DFT results

* C2H4N2S2 (P21/c): HSE06+D3(BJ) calculated E_g (direct) 3.227 eV, hole effective mass (harmonic mean over directions) 1.817 mₑ
* SrMgAg5 (I-4m2), -0.5% biaxial strain in the (001) plane: r2SCAN V/N 20.5 Å³/atom